Calculated properties

With r²SCAN, we obtain for tetragonal Al5P4As (space group I-4m2) (at 1 GPa) a volume of 21 Å³ per atom.

With SevenNet-l3i5 (machine-learned potential), we obtain for Al2In2SnO8 (space group C2/m) a transverse speed of sound in a polycrystal of 3.331 km/s and an elastic Debye temperature of 469.5 K.

With r²SCAN, we obtain for tetragonal scandium palladium phosphide ScPd5P (space group P4/mmm) a resistivity from phonons at 300 K (in the basal plane) of 24.16 μΩ cm, a resistivity from phonons at 300 K (along c) of 14.93 μΩ cm, an electron-phonon coupling constant λ of 0.210 and an electrons' mean free path at 300 K of 18.10 nm.

With PBEsol, we obtain for tetragonal Pd8SiGe3 (space group I4mm) a density of states within about 0.4 eV of the Fermi level of 0.204 states/eV per atom, a shear modulus (Hill average) of 45.98 GPa, a Young's modulus (Hill average) of 126.9 GPa, a highest zone-centre vibration of the computed cell of 392.3 cm⁻¹, an energy of mixing from Pd2Si and Pd2Ge in the P4/nmm structure of 1.928 meV/atom and a Poisson's ratio (Hill average) of 0.380.

With HSE12+SOC, we obtain for orthorhombic In3AlSbAs3 (space group Pmm2) a volume of 28 Å³ per atom.

With r2SCAN-L, we obtain for tetragonal intermetallic TaAgNiCu (space group I-4m2) a volume of 14 Å³ per atom.

Calculations on monoclinic GeSSe (space group P21/m) with r²SCAN (remark: doubtful: the gap is so narrow that the bands may be crossed or inverted) yield a theoretical band gap of 0.1 eV.

Calculations on MgB2SiO6 (space group R-3) with PBEsol yield an elastic constant C33 of 239.6 GPa, an elastic constant C44 of 70.31 GPa, a Poisson's ratio (Hill average) of 0.233, a longitudinal speed of sound in a polycrystal of 9.602 km/s, a transverse speed of sound in a polycrystal of 5.665 km/s and an elastic Debye temperature of 925.8 K.

With HSE06, we obtain for tetragonal CuSO4 (copper sulfate) (space group I-4) a net magnetic moment of 0.2 μB per atom.

With PBEsol, we obtain for monoclinic Cs2RbTlPd2S4 (space group Cm) a shear modulus (Hill average) of 8.28 GPa, a Young's modulus (Hill average) of 22.53 GPa, a highest zone-centre vibration of the computed cell of 320.6 cm⁻¹, an energy of mixing from CsRbPdS2 and CsTlPdS2 in the Imm2 structure of -2.448 meV/atom, a Poisson's ratio (Hill average) of 0.361 and a longitudinal speed of sound in a polycrystal of 2.623 km/s.

Calculations on hexagonal Ni2B (dinickel boride) (space group P63/mmc) with r²SCAN yield a density of states within about 0.2 eV of the Fermi level of 0.617 states/eV per atom.

Calculations on rhombohedral Al2CO (aluminum monoxycarbide) (space group R-3m) (+2.25% biaxial strain in the (10-10) plane) with HSE06 yield a theoretical smallest direct gap of 1.439 eV.

Calculations on BeZnGe2As4 (space group I-4) with PBEsol yield a lowest optical phonon at the zone centre (negative if imaginary) of 80.92 cm⁻¹.

With HSEsol+SOC, we obtain for Sr3GeO (space group Imma) a theoretical band gap of 0.5 eV.

Calculations on rhombohedral francium platinum chloride FrPtCl6 (space group R-3m) with optB88-vdW yield a density of states within about 0.4 eV of the Fermi level of 1.282 states/eV per atom.

With r²SCAN, we obtain for rhombohedral copper cadmium zinc oxide CuCd2Zn3O6 (space group R3) (remark: doubtful: the run may have ended in a false, metastable or unconverged electronic or spin state) a lowest optical phonon at the zone centre (negative if imaginary) of -1332 cm⁻¹.